Simulation summary

monoclinic ordered K₀.₄Li₀.₆I in C2/m, no. 12
functional: r²SCAN+D3(BJ)
cell volume per atom: 33.6 Å³/atom

Al3P2As in I-4m2
functional: PET-OMAD-S+D3(BJ) (machine-learned potential)
C44: 52.87 GPa
VRH Poisson's ratio: 0.291
empirically predicted hardness H_V: 6.019 GPa
polycrystalline longitudinal elastic wave velocity v_l: 6.812 km s⁻¹
speed of sound (shear waves, polycrystal): 3.699 km s⁻¹
Debye temperature from elastic constants: 447.5 K